First-principles data

gaseous La(OH)(OEt)2, name: diethoxo(hydroxo)lanthanum | ωB97X-D3(BJ) | zero-point energy 4.119 eV
gaseous Ti(NHMe)(NMe2)3⁻, doublet, anion of: tris(dimethylamido)(methylamido)titanium | ωB97X-D3(BJ) | zero-point energy 8.022 eV
gaseous W(CO)4(thf), name: tetracarbonyl(tetrahydrofuran)tungsten | ωB97X-D3(BJ) | zero-point energy 4.175 eV
gaseous YCl3(thf), name: trichloro(tetrahydrofuran)yttrium | ωB97X-D3(BJ) | zero-point energy 3.345 eV
gaseous Ti(CF3)4⁺, doublet, in loosely held pieces, cation of: tetrakis(trifluoromethyl)titanium | ωB97X-D3(BJ) (remark: DFT may falsely share the charge between the ion's pieces) | zero-point energy 1.506 eV
gaseous Sb(tBu)Cl2⁻, doublet, anion of: (tert-butyl)dichloroantimony | ωB97X-D3(BJ) | zero-point energy 3.353 eV
gaseous CrO2(OiPr)2⁺, doublet, cation of: diisopropoxodioxochromium | ωB97X-D3(BJ) (remark: the ion is at best metastable) | zero-point energy 5.539 eV
gaseous AsMe2(NHtBu)⁺, doublet, cation of: (tert-butylamino)dimethylarsine | ωB97X-D3(BJ) | zero-point energy 5.841 eV